DFT results

At the r2SCAN meta-GGA level, 1L CuInP2S6 (CuInP2S6 structure type) (relaxed from a polar start, dipole pointing up) (remark: the same calculation in r2SCAN+rVV10 missed its lab check; another form is lower than the polar one) shows a height of the mobile cation above the layer's middle of 1.394 Å.